Computed values

[PBE0-D3(BJ)/SMD//B3LYP-D4] aqueous-phase Si–H bond breaking induced by HF2⁻ in the Si(GeH3)(SiH3)(OH)–H cluster representing SiGe, 3 additional explicit water molecules, 1 M etchant, associative mechanism (remark: this method missed its lab check): complexation free energy at 25 °C (reactant complex minus separated reactants) = 18.0 kJ mol⁻¹, relative Gibbs energy of TS1 (Si-F formation, 25 °C, separated reactants taken as zero) = 52.9 kJ mol⁻¹, free energy of the adduct intermediate relative to the isolated reactants at 25 °C = 39.6 kJ mol⁻¹, ΔG(separated reactants → TS2) for Si–H bond cleavage with transfer of H at 25 °C = 50.5 kJ mol⁻¹, Gibbs free energy of the product complex relative to the separated reactants at 25 °C = -53.6 kJ mol⁻¹
[PBE0-D3(BJ)/SMD//B3LYP-D4] F⁻-induced Ge–Si bond scission in the SiGe model cluster Ge(SiH3)(OH)2-SiH3 in water, 1 further explicit water, etchant at 1 mol/L, associative path (remark: this method missed its lab check; with so few waters the separated reactants lie too high, so the etchant seems too reactive): complexation free energy at 25 °C (reactant complex minus separated reactants) = -6.6 kJ mol⁻¹, relative Gibbs energy of TS1 (Ge-F formation, 25 °C, separated reactants taken as zero) = 12.2 kJ mol⁻¹, free energy of intermediate 1 (adduct) at 25 °C with respect to the separated reactants = 2.4 kJ mol⁻¹, relative free energy of TS2 at 25 °C (Ge-Si cleavage, separated reactants taken as zero) = 81.9 kJ mol⁻¹, ΔG of the second intermediate vs. separated reactants (bond broken, new group bound to the center, 25 °C) = 79.2 kJ mol⁻¹, free energy of the third activated complex (H transfer) relative to the sum of the individual reactant free energies at 25 °C = 85.7 kJ mol⁻¹
[LC-ωPBE-D3(BJ)/SMD//B3LYP-D4] aqueous cleavage of the In-O bond of In(OH)2(H2O)-OGa(OH)2(H2O) (a cluster model of an oxide of In, Ga, Zn or Sn, such as IGZO or ITO) by F⁻, 3 additional explicit water molecules, 1 M etchant, pathway in which the metal first binds the incoming group (remark: this method missed its lab check; includes the metal's uptake of water; the metal may hold too few waters; forms with a further bridge, which can be much lower, were left out): complexation free energy at 25 °C (reactant complex minus separated reactants) = -18.7 kJ mol⁻¹, relative Gibbs energy of TS1 (In-F formation, 25 °C, separated reactants taken as zero) = 8.6 kJ mol⁻¹, Gibbs free energy of the intermediate (bond intact, new non-water ligand on the metal) relative to the separated reactants at 25 °C = -28.0 kJ mol⁻¹, relative free energy of TS2 at 25 °C (In-O cleavage, separated reactants taken as zero) = 2.3 kJ mol⁻¹, Gibbs free energy of the product complex relative to the separated reactants at 25 °C = -6.6 kJ mol⁻¹
[ωB97M-V/C-PCM//B3LYP-D4] F⁻-induced Si–O bond scission in the SiO2 model cluster Si(OSiH3)2Cl-OSiH3 in water, 3 additional explicit water molecules, 1 M etchant, associative mechanism (remark: this method missed its lab check): complexation free energy at 25 °C (reactant complex minus separated reactants) = 38.1 kJ mol⁻¹, relative Gibbs energy of TS1 (Si-F formation, 25 °C, separated reactants taken as zero) = 34.4 kJ mol⁻¹, free energy of the adduct intermediate relative to the isolated reactants at 25 °C = -9.8 kJ mol⁻¹, relative free energy of TS2 at 25 °C (Si-O cleavage, separated reactants taken as zero) = 88.5 kJ mol⁻¹, Gibbs free energy of the product complex relative to the separated reactants at 25 °C = 5.3 kJ mol⁻¹
[ωB97M-V/C-PCM//B3LYP-D4] Si–O bond-breaking reaction of SiH(SiH3)2-OH (a cluster representing silicon) with H3PO4 in water, 3 more waters included explicitly, 1 mol dm⁻³ etchant, proceeds directly with no adduct (remark: this method missed its lab check): complexation free energy at 25 °C (reactant complex minus separated reactants) = 30.8 kJ mol⁻¹, free-energy barrier from the separated reactants for forming one Si–O bond and cleaving another Si–O bond with 3 hydrogen transfers at 25 °C = 61.9 kJ mol⁻¹, Gibbs free energy of the product complex relative to the separated reactants at 25 °C = 5.0 kJ mol⁻¹
[r2SCAN-D4/SMD//B3LYP-D4] aqueous reaction of HF with SiF3–NHSiH3 (a molecular model of silicon nitride) to cleave the Si–N linkage, 3 additional explicit water molecules, 1 M etchant, associative mechanism (remark: this method missed its lab check): complexation free energy at 25 °C (reactant complex minus separated reactants) = 26.2 kJ mol⁻¹, Gibbs free energy of the first transition state (Si-F bond formation and 2 H transfers) relative to the separated reactants at 25 °C = 27.2 kJ mol⁻¹, free energy of intermediate 1 (adduct) at 25 °C with respect to the separated reactants = -8.3 kJ mol⁻¹, ΔG‡ of TS2 (2 H transfers) measured from the separated reactants at 25 °C = -9.1 kJ mol⁻¹, second-intermediate free energy referenced to the free reactants (adduct, 25 °C) = -23.7 kJ mol⁻¹, ΔG‡ for Si-O bond formation via TS3 measured from the separated reactants at 25 °C = -12.6 kJ mol⁻¹
[ωB97M-V/SMD//B3LYP-D4] oxidation of the silicon model compound Si(SiH3)2(OH)–H at the Si–H bond with HO2⁻ in water, 3 more waters included explicitly, 1 mol dm⁻³ etchant, oxidation proceeds stepwise (remark: this method missed its lab check): complexation free energy at 25 °C (reactant complex minus separated reactants) = -13.0 kJ mol⁻¹, relative Gibbs energy of TS1 (Si-O formation, 25 °C, separated reactants taken as zero) = 13.9 kJ mol⁻¹, free energy of the adduct intermediate relative to the isolated reactants at 25 °C = -0.7 kJ mol⁻¹, G(TS2) − G(separated reactants) for H–O bond making, Si–H and O–O bond breaking and H transfer at 25 °C = 49.1 kJ mol⁻¹, Gibbs free energy of the product complex relative to the separated reactants at 25 °C = -446.5 kJ mol⁻¹
[r2SCAN-D4/SMD//B3LYP-D4] HF/AcOH-induced Si–O scission in Si(OH)2F-OSi(OH)3 (a cluster mimicking SiO2) in aqueous medium, reactants plus 3 explicit H2O, preformed etchant complex conc. 1 M, associative mechanism (remark: this method missed its lab check): complexation free energy at 25 °C (reactant complex minus separated reactants) = -2.2 kJ mol⁻¹, relative Gibbs energy of TS1 (Si-F formation, 25 °C, separated reactants taken as zero) = 17.9 kJ mol⁻¹, free energy of intermediate 1 (adduct) at 25 °C with respect to the separated reactants = 6.0 kJ mol⁻¹, ΔG‡ of TS2 (2 H transfers) measured from the separated reactants at 25 °C = 22.3 kJ mol⁻¹, second-intermediate free energy referenced to the free reactants (adduct, 25 °C) = 24.7 kJ mol⁻¹, ΔG(separated reactants → Si-O cleavage TS3) at 25 °C = 31.5 kJ mol⁻¹
[ωB97M-V/SMD//B3LYP-D4] HF-assisted hydrolysis of the Si–Si bond in the silicon cluster model Si(SiH3)2(OH)-SiH3 in aqueous solution, 3 additional explicit water molecules, 1 M etchant, associative mechanism (remark: this method missed its lab check): complexation free energy at 25 °C (reactant complex minus separated reactants) = 22.8 kJ mol⁻¹, ΔG_TS1 referenced to the separate reactants (Si–O bond making and H transfer, T = 25 °C) = 109.2 kJ mol⁻¹, free energy of the adduct intermediate relative to the isolated reactants at 25 °C = 102.5 kJ mol⁻¹, G(TS2) − G(separated reactants) for Si–Si breaking with 2 H transfers at 25 °C = 125.6 kJ mol⁻¹, Gibbs free energy of the product complex relative to the separated reactants at 25 °C = -58.8 kJ mol⁻¹
[LC-ωPBE-D3(BJ)/SMD//B3LYP-D4] aqueous-phase Si–H bond breaking induced by HF2⁻ in the Si(GeH3)F2–H cluster representing SiGe, 3 additional explicit water molecules, 1 M etchant, associative mechanism (remark: this method missed its lab check): complexation free energy at 25 °C (reactant complex minus separated reactants) = 29.7 kJ mol⁻¹, free energy of intermediate 1 (adduct) at 25 °C with respect to the separated reactants = 4.4 kJ mol⁻¹, Gibbs free energy of TS2 (Si–F bond formation with H transfer) relative to the separated reactants at 25 °C = 30.0 kJ mol⁻¹, second-intermediate free energy referenced to the free reactants (adduct, 25 °C) = 25.7 kJ mol⁻¹, Gibbs energy of the third transition state relative to the separated reactants (Si-H breaks and H transfer, 25 °C) = 37.3 kJ/mol, Gibbs free energy of the product complex relative to the separated reactants at 25 °C = -103.7 kJ mol⁻¹
[LC-ωPBE-D3(BJ)/SMD//B3LYP-D4] the aqueous oxidation of the Ga-N bond of GaCl2(H2O)-NH2 (a cluster model of GaN) by Br2, 3 further explicit waters, etchant at 1 mol/L (remark: this method missed its lab check; includes the metal's uptake of water; the metal may hold too few waters): complexation free energy at 25 °C (reactant complex minus separated reactants) = 28.1 kJ mol⁻¹, Gibbs free energy of the product complex relative to the separated reactants at 25 °C = 17.4 kJ mol⁻¹
[PBE0-D3(BJ)/SMD//B3LYP-D4] SiON wet-etch step in which F⁻ cleaves the Si-O bond of the model cluster Si(NHSiH3)2(OH)-OSiH3 in water, 3 additional explicit water molecules, 1 M etchant, associative mechanism (remark: this method missed its lab check): complexation free energy at 25 °C (reactant complex minus separated reactants) = 21.2 kJ mol⁻¹, relative Gibbs energy of TS1 (Si-F formation, 25 °C, separated reactants taken as zero) = 47.3 kJ mol⁻¹, free energy of the adduct intermediate relative to the isolated reactants at 25 °C = 26.0 kJ mol⁻¹, relative free energy of TS2 at 25 °C (Si-O cleavage, separated reactants taken as zero) = 70.9 kJ mol⁻¹, Gibbs free energy of the product complex relative to the separated reactants at 25 °C = 35.8 kJ mol⁻¹
[ωB97M-V/SMD//B3LYP-D4] SiO2 etching by aqueous HF2⁻ plus NH4⁺ (cluster SiF3-OSi(OH)3, Si-O bond broken), reactants plus 3 explicit H2O, preformed etchant complex conc. 1 M, associative mechanism (remark: this method missed its lab check): complexation free energy at 25 °C (reactant complex minus separated reactants) = 8.7 kJ mol⁻¹, ΔG_TS1 referenced to the separate reactants (Si–F bond making and H transfer, T = 25 °C) = 13.6 kJ mol⁻¹, free energy of intermediate 1 (adduct) at 25 °C with respect to the separated reactants = -23.6 kJ mol⁻¹, Gibbs free energy of TS2 (Si–F bond formation with H transfer) relative to the separated reactants at 25 °C = -6.8 kJ mol⁻¹, second-intermediate free energy referenced to the free reactants (adduct, 25 °C) = -32.0 kJ mol⁻¹, free energy of adduct intermediate IM3 with respect to the isolated reactants at 25 °C = -41.1 kJ mol⁻¹
[PBE0-D3(BJ)/SMD//B3LYP-D4] the aqueous cleavage of the B-O bond of B(OH)2-OSi(OH)3 (a cluster model of borosilicate glass) by HCl, 3 further explicit waters, etchant at 1 mol/L, its parts already together, associative path (remark: this method missed its lab check): complexation free energy at 25 °C (reactant complex minus separated reactants) = 2.6 kJ mol⁻¹, relative Gibbs energy of TS1 (B-Cl formation, 25 °C, separated reactants taken as zero) = 75.9 kJ mol⁻¹, free energy of intermediate 1 (adduct) at 25 °C with respect to the separated reactants = 60.3 kJ mol⁻¹, second-intermediate free energy referenced to the free reactants (adduct, 25 °C) = 82.3 kJ mol⁻¹, ΔG(separated reactants → B-O cleavage TS3) at 25 °C = 95.5 kJ mol⁻¹, Gibbs free energy of the product complex relative to the separated reactants at 25 °C = 66.3 kJ mol⁻¹
[ωB97M-V/SMD//B3LYP-D4] aqueous Si–Si hydrolysis of the silicon model cluster Si(OH)F2–SiH3, associative route in pure H₂O, 3 explicit waters in addition to the reactants (remark: this method missed its lab check): complexation free energy at 25 °C (reactant complex minus separated reactants) = 14.5 kJ mol⁻¹, Gibbs free energy of the first transition state (Si-O bond formation and 2 H transfers) relative to the separated reactants at 25 °C = 54.8 kJ mol⁻¹, free energy of the adduct intermediate relative to the isolated reactants at 25 °C = 33.4 kJ mol⁻¹, G(TS2) − G(separated reactants) for Si–Si breaking with 3 H transfers at 25 °C = 93.3 kJ mol⁻¹, Gibbs free energy of the product complex relative to the separated reactants at 25 °C = -106.1 kJ mol⁻¹
[LC-ωPBE-D3(BJ)/SMD//B3LYP-D4] Si etch reaction in which HO2⁻(aq) cleaves the Si-Si bond of the model cluster Si(OH)3-SiH3 and retains its own O-O bond, 3 additional explicit water molecules, 1 M etchant, associative mechanism (remark: this method missed its lab check): complexation free energy at 25 °C (reactant complex minus separated reactants) = -15.6 kJ mol⁻¹, relative Gibbs energy of TS1 (Si-O formation, 25 °C, separated reactants taken as zero) = 21.8 kJ mol⁻¹, free energy of intermediate 1 (adduct) at 25 °C with respect to the separated reactants = 9.0 kJ mol⁻¹, Gibbs free energy ΔG at 25 °C of the second transition state, in which the Si–Si bond breaks, referenced to infinitely separated reactants = 46.9 kJ mol⁻¹, ΔG of the second intermediate vs. separated reactants (bond broken, new group bound to the center, 25 °C) = 15.1 kJ mol⁻¹, free energy of the third activated complex (H transfer) relative to the sum of the individual reactant free energies at 25 °C = 17.6 kJ mol⁻¹
[ωB97M-V/C-PCM//B3LYP-D4] aqueous cleavage of the Si-H bond of Si(OH)-H on an edge of a ten-atom cage cut from silicon and capped with H, as on a (100) face (a cluster model of silicon) by HF, 3 additional explicit water molecules, 1 M etchant, associative mechanism (remark: this method missed its lab check): complexation free energy at 25 °C (reactant complex minus separated reactants) = 22.0 kJ mol⁻¹, Gibbs free energy of the first transition state (Si-F bond formation and 2 H transfers) relative to the separated reactants at 25 °C = 66.9 kJ mol⁻¹, free energy of the adduct intermediate relative to the isolated reactants at 25 °C = 66.6 kJ mol⁻¹, ΔG(separated reactants → TS2) for Si–H bond cleavage with transfer of H at 25 °C = 72.4 kJ mol⁻¹, Gibbs free energy of the product complex relative to the separated reactants at 25 °C = -70.7 kJ mol⁻¹
[PBE0-D3(BJ)/SMD//B3LYP-D4] the aqueous cleavage of the Si-N bond of Si(NH2)3-N(SiH3)2 (a cluster model of silicon nitride) by H2O2 (keeping its O-O bond), 3 further explicit waters, etchant at 1 mol/L (remark: this method missed its lab check): complexation free energy at 25 °C (reactant complex minus separated reactants) = 4.1 kJ mol⁻¹, Gibbs free energy of the product complex relative to the separated reactants at 25 °C = -22.8 kJ mol⁻¹
[r2SCAN-D4/SMD//B3LYP-D4] aqueous cleavage of the Ga-O bond of Ga(OH)2(H2O)-OGa(OH)2(H2O) (a cluster model of Ga2O3) by oxalic acid, 3 additional explicit water molecules, 1 M etchant, pathway in which the metal first binds the incoming group (remark: this method missed its lab check; includes the metal's uptake of water; the metal may hold too few waters; forms with a further bridge, which can be much lower, were left out): complexation free energy at 25 °C (reactant complex minus separated reactants) = -18.8 kJ mol⁻¹, relative Gibbs energy of TS1 (Ga-O formation, 25 °C, separated reactants taken as zero) = -5.3 kJ mol⁻¹, free-energy difference at 25 °C (first intermediate, with the bond intact and a non-water entering group attached to the metal, minus separated reactants) = -38.3 kJ mol⁻¹, relative free energy of the bond-intact second intermediate bearing a new non-aqua ligand on the metal (25 °C, sum of isolated reactants set to zero) = -85.7 kJ mol⁻¹, Gibbs energy ΔG at 25 °C of transition state 3 (gallium–oxygen bond cleavage accompanied by hydrogen transfer) referenced to infinitely separated reactants = -31.2 kJ mol⁻¹, Gibbs free energy of the product complex relative to the separated reactants at 25 °C = -65.5 kJ mol⁻¹
[r2SCAN-D4/SMD//B3LYP-D4] the aqueous cleavage of the Si-Si bond of SiH2(SiH3)-SiH3 (a cluster model of silicon) by acid hydrolysis with H3O⁺, 3 further explicit waters, etchant at 1 mol/L, direct path with no adduct (remark: this method missed its lab check; probably too high, as the hydronium must stay beside the bond): complexation free energy at 25 °C (reactant complex minus separated reactants) = 36.3 kJ mol⁻¹, G(TS) − G(separated reactants) at 25 °C for forming Si-O, breaking Si-Si and transferring 2 H = 168.4 kJ mol⁻¹, Gibbs free energy of the product complex relative to the separated reactants at 25 °C = -12.6 kJ mol⁻¹
[ωB97M-V/SMD//B3LYP-D4] reaction of HCl with VO(OH)2–OVO(OH)2 (model compound for V2O5) that cleaves the V–O linkage in aqueous solution, 3 extra explicit H2O, [preassociated etchant] = 1 M, via initial coordination of the entering group to the metal (remark: this method missed its lab check; includes the metal's uptake of water; the metal may hold too few waters; forms with a further bridge, which can be much lower, were left out): complexation free energy at 25 °C (reactant complex minus separated reactants) = 20.5 kJ mol⁻¹, ΔG_TS1 referenced to the separate reactants (V–Cl bond making and H transfer, T = 25 °C) = 54.6 kJ mol⁻¹, Gibbs free energy of the intermediate (bond intact, new non-water ligand on the metal) relative to the separated reactants at 25 °C = 32.4 kJ mol⁻¹, relative free energy of TS2 at 25 °C (V-O cleavage, separated reactants taken as zero) = 44.3 kJ mol⁻¹, Gibbs free energy of the product complex relative to the separated reactants at 25 °C = 23.2 kJ mol⁻¹
[ωB97M-V/C-PCM//B3LYP-D4] the aqueous cleavage of the P-O bond of PO(OH)2-OSi(OH)3 (a cluster model of phosphosilicate glass) by acid hydrolysis with H3O⁺, 3 further explicit waters, etchant at 1 mol/L, associative path (remark: this method missed its lab check; probably too high, as the hydronium must stay beside the bond): complexation free energy at 25 °C (reactant complex minus separated reactants) = 17.8 kJ mol⁻¹, free energy of the adduct intermediate relative to the isolated reactants at 25 °C = 105.2 kJ mol⁻¹, ΔG(separated reactants → TS2) for P–O bond cleavage with 2 transfers of H at 25 °C = 120.4 kJ mol⁻¹, Gibbs free energy of the product complex relative to the separated reactants at 25 °C = 23.3 kJ mol⁻¹
[ωB97M-V/C-PCM//B3LYP-D4] Ge-N bond breaking by aqueous HF etchant on surface-oxidized Ge nitride (surface cluster model Ge(OH)3-NH2), 3 additional explicit water molecules, 1 M etchant, associative mechanism (remark: this method missed its lab check): complexation free energy at 25 °C (reactant complex minus separated reactants) = 8.3 kJ mol⁻¹, relative Gibbs energy of TS1 (Ge-F formation, 25 °C, separated reactants taken as zero) = 14.3 kJ mol⁻¹, free energy of the adduct intermediate relative to the isolated reactants at 25 °C = -47.2 kJ mol⁻¹, Gibbs free energy of the product complex relative to the separated reactants at 25 °C = -52.9 kJ mol⁻¹
[PBE0-D3(BJ)/SMD//B3LYP-D4] Hf–O hydrolysis (cluster: Hf(OH)2F-OHf(OH)3, model for: HfO2, reagent and solvent: water), hydrolysis in pure H₂O, 3 explicit waters in addition to the reactants (remark: this method missed its lab check; includes the metal's uptake of water; the metal may hold too few waters; forms with a further bridge, which can be much lower, were left out): complexation free energy at 25 °C (reactant complex minus separated reactants) = -92.1 kJ mol⁻¹, free energy barrier to Hf–O bond breaking measured from the isolated reactants at 25 °C = -41.1 kJ mol⁻¹, Gibbs free energy of the product complex relative to the separated reactants at 25 °C = -59.1 kJ mol⁻¹
[PBE0-D3(BJ)/SMD//B3LYP-D4] aqueous cleavage of the Si-O bond of Si(OH)3-OH by acetic acid, 3 additional explicit water molecules, 1 M etchant, associative mechanism (remark: this method missed its lab check): complexation free energy at 25 °C (reactant complex minus separated reactants) = 11.8 kJ mol⁻¹, ΔG_TS1 referenced to the separate reactants (Si–O bond making and H transfer, T = 25 °C) = 62.5 kJ mol⁻¹, free energy of intermediate 1 (adduct) at 25 °C with respect to the separated reactants = 50.7 kJ mol⁻¹, second-intermediate free energy referenced to the free reactants (adduct, 25 °C) = 50.6 kJ mol⁻¹, relative free energy of TS2 at 25 °C (Si-O cleavage, separated reactants taken as zero) = 65.5 kJ mol⁻¹, Gibbs free energy of the product complex relative to the separated reactants at 25 °C = 29.8 kJ mol⁻¹
[LC-ωPBE-D3(BJ)/SMD//B3LYP-D4] the aqueous cleavage of the Ge-O bond of Ge(OH)3-OSiH3 (a cluster model of SiGe's oxide) by NH3, 3 further explicit waters, etchant at 1 mol/L, associative path (remark: this method missed its lab check): complexation free energy at 25 °C (reactant complex minus separated reactants) = 30.3 kJ mol⁻¹, relative Gibbs energy of TS1 (Ge-N formation, 25 °C, separated reactants taken as zero) = 44.4 kJ mol⁻¹, free energy of intermediate 1 (adduct) at 25 °C with respect to the separated reactants = 14.6 kJ mol⁻¹, Gibbs energy at 25 °C of the second transition state, where the germanium–oxygen bond forms, referenced to infinitely separated reactants = 37.9 kJ mol⁻¹, second-intermediate free energy referenced to the free reactants (adduct, 25 °C) = 36.7 kJ mol⁻¹, free energy of the third transition state (2 hydrogen transfers) relative to the isolated reactants at 25 °C = 69.8 kJ mol⁻¹
[ωB97M-V/SMD//B3LYP-D4] aqueous cleavage of the Ti-N bond of Ti(NH2)3-NHTi(NH2)3 (a cluster model of a nitrogen-rich nitride of Ti) by HF2⁻, 3 additional explicit water molecules, 1 M etchant, pathway in which the metal first binds the incoming group (remark: this method missed its lab check; includes the metal's uptake of water; the metal may hold too few waters; forms with a further bridge, which can be much lower, were left out): complexation free energy at 25 °C (reactant complex minus separated reactants) = -343.5 kJ mol⁻¹, relative Gibbs energy of TS1 (Ti-F formation, 25 °C, separated reactants taken as zero) = -324.2 kJ mol⁻¹, Gibbs free energy of the intermediate (bond intact, new non-water ligand on the metal) relative to the separated reactants at 25 °C = -367.0 kJ mol⁻¹, relative free energy of TS2 at 25 °C (Ti-N cleavage, separated reactants taken as zero) = -333.9 kJ mol⁻¹, Gibbs free energy of the product complex relative to the separated reactants at 25 °C = -398.3 kJ mol⁻¹
[r2SCAN-D4/SMD//B3LYP-D4] wet-etch step in which HF in water breaks the Si-Cl bond of SiH3-Cl, 3 additional explicit water molecules, 1 M etchant, associative mechanism (remark: this method missed its lab check): complexation free energy at 25 °C (reactant complex minus separated reactants) = 21.6 kJ mol⁻¹, Gibbs free energy of the first transition state (Si-F bond formation and 2 H transfers) relative to the separated reactants at 25 °C = 22.6 kJ mol⁻¹, free energy of the adduct intermediate relative to the isolated reactants at 25 °C = 7.5 kJ mol⁻¹, Gibbs free energy of the product complex relative to the separated reactants at 25 °C = -13.6 kJ mol⁻¹
[LC-ωPBE-D3(BJ)/SMD//B3LYP-D4] the aqueous cleavage of the Sn-O bond of Sn(OH)3-OSn(OH)3 (a cluster model of SnO2) by H3PO4, 3 further explicit waters, etchant at 1 mol/L, a path on which the metal first binds the new group (remark: this method missed its lab check; includes the metal's uptake of water; the metal may hold too few waters; forms with a further bridge, which can be much lower, were left out): complexation free energy at 25 °C (reactant complex minus separated reactants) = -40.7 kJ mol⁻¹, ΔG_TS1 referenced to the separate reactants (Sn–O bond making and H transfer, T = 25 °C) = -27.9 kJ mol⁻¹, free-energy difference at 25 °C (first intermediate, with the bond intact and a non-water entering group attached to the metal, minus separated reactants) = -46.2 kJ mol⁻¹, relative free energy of the bond-intact second intermediate bearing a new non-aqua ligand on the metal (25 °C, sum of isolated reactants set to zero) = -97.9 kJ mol⁻¹, Gibbs free energy of the product complex relative to the separated reactants at 25 °C = -53.4 kJ mol⁻¹
[ωB97M-V/SMD//B3LYP-D4] Ge–Si bond cleavage by aqueous HF2⁻ in Ge(OSiH3)3-SiH3 (a cluster model of SiGe beneath its native oxide), 3 additional explicit water molecules, 1 M etchant, associative mechanism (remark: this method missed its lab check): complexation free energy at 25 °C (reactant complex minus separated reactants) = 25.3 kJ mol⁻¹, Gibbs free energy of the first transition state (Ge-F bond formation and 2 H transfers) relative to the separated reactants at 25 °C = 37.6 kJ mol⁻¹, free energy of intermediate 1 (adduct) at 25 °C with respect to the separated reactants = 20.4 kJ mol⁻¹, Gibbs free energy of TS2 (Ge–F bond formation with H transfer) relative to the separated reactants at 25 °C = 67.8 kJ mol⁻¹, second-intermediate free energy referenced to the free reactants (adduct, 25 °C) = 62.7 kJ mol⁻¹, Gibbs energy ΔG at 25 °C of transition state 3 (germanium–silicon bond cleavage accompanied by hydrogen transfer) referenced to infinitely separated reactants = 164.7 kJ mol⁻¹
[ωB97M-V/SMD//B3LYP-D4] aqueous cleavage of the Si-N bond of Si(NH2)2(OH)-NHSiH3 (a cluster model of silicon nitride) by water (helped by acetic acid), 3 additional explicit water molecules, 1 M etchant, associative mechanism (remark: this method missed its lab check): complexation free energy at 25 °C (reactant complex minus separated reactants) = 5.9 kJ mol⁻¹, relative Gibbs energy of TS1 (Si-O formation, 25 °C, separated reactants taken as zero) = 18.1 kJ mol⁻¹, free energy of intermediate 1 (adduct) at 25 °C with respect to the separated reactants = 10.8 kJ mol⁻¹, second-intermediate free energy referenced to the free reactants (adduct, 25 °C) = -3.9 kJ mol⁻¹, free energy of the third transition state (2 hydrogen transfers) relative to the isolated reactants at 25 °C = 3.4 kJ mol⁻¹, free energy of adduct intermediate IM3 with respect to the isolated reactants at 25 °C = -39.4 kJ mol⁻¹
[ωB97M-V/SMD//B3LYP-D4] aqueous Ga(OH)2(H2O)-PH2 + OH⁻ reaction (Ga–P cleavage, GaP cluster model), 1 M etchant, +4 explicit H2O, hydrolytic cleavage (remark: this method missed its lab check; includes the metal's uptake of water; the metal may hold too few waters): complexation free energy at 25 °C (reactant complex minus separated reactants) = -55.3 kJ mol⁻¹, Gibbs energy of the intermediate relative to the separated reactants (with the bond broken and no new group other than water on the metal, 25 °C) = 21.7 kJ/mol, Gibbs free energy of the product complex relative to the separated reactants at 25 °C = -62.6 kJ mol⁻¹